| formula | symmetry | case | functional | remark | result |
|---|---|---|---|---|---|
| huanzalaite (MgWO4) | - | Er-for-W substitution, substituted fraction x = 1/4 | mBEEF | - | net magnetic moment of the simulation cell (spin only) 6 μ_B; largest local magnetic moment (spin contribution) 2.824 μ_B |
| In6Ga2TeSe7 | Cm | isolated sheet, 1 layer thick | HSE06+D3 | - | calculated min. direct gap 2.369 eV |
| Nb2WSi2 | P4/mbm | (100) surface, 9.8 Å film | HSE06 | doubtful: it includes the strain energy of another functional's geometry | surface energy 2.62 J/m2 |
| niobium nickel arsenide Nb4NiAs | P4/mcc | Ta-for-Nb substitution, substituted fraction x = 1/16 | LDA | doubtful: it includes the strain energy of another functional's geometry | ΔE_sub 0.03 eV |
| cesium calcium cadmium iodide Cs2CaCdI6 | - | (10-10) surface slab, about 7 Å thick, with chlorine in place of the outermost iodine | r2SCAN | - | electron affinity 2.22 eV |
| Rb2HgGeSe4 | I-4 | (100) face, 15.5 Å slab | mBEEF | - | valence band maximum below the vacuum level 5.64 eV |
| HfFe2Ge | Fm-3m | (110) surface, 4.2 Å film | PBEsol | - | mean nearest-neighbour distance 2.449 Å; slab thickness between the outermost nuclei 2.502 Å; minimum nearest-neighbour distance 2.448 Å |
| ScPd9Ag2 | P4/mmm | neutral Ag vacancy, 24-atom cell | PBEsol | - | DOS within ~0.4 eV of EF 0.889 states/eV per atom |
| FeSeS | P213 | - | r2SCAN+rVV10 | - | cell volume per atom 14.4 Å³/atom |
| AgPbAsS3 | P21/c | (001) face, 7.2 Å slab | vdW-DF-C09 | - | valence band maximum below the vacuum level 5.07 eV |
| La4InGa2 | R-3m | - | SG4 | - | DOS within ~0.4 eV of EF 0.982 states/eV per atom |
| Sc6SeS5 | C2/m | P-for-S substitution (site 2 of 3), substituted fraction x = 1/20 | PBEsol | - | DOS within ~0.4 eV of EF 0.499 states/eV per atom |
| Ti4GaC2S | P-6m2 | Ge-for-Ga substitution, substituted fraction x = 1/4 | rev-vdW-DF2 | - | DOS within ~0.4 eV of EF 0.339 states/eV per atom |
| Sr-Ag-Ga compound Sr3Ag2Ga7 | C2/m | neutral Ag vacancy, relative to the pure elements, supercell of 36 atoms | r2SCAN | - | formation energy 0.50 eV |
| Ti-Pt-Al compound Ti2PtAl3 | P63/mmc | (10-10) face, 8.9 Å slab | r2SCAN | - | DOS within ~0.2 eV of EF 0.649 states/eV per atom; spin polarization P close to the Fermi level -10.34 %; largest local magnetic moment (spin contribution) 0.830 μ_B |
| W5RuIr4 | P4/mmm | (110) surface, 7.8 Å film | r2SCAN | - | surface energy 3.65 J/m2 |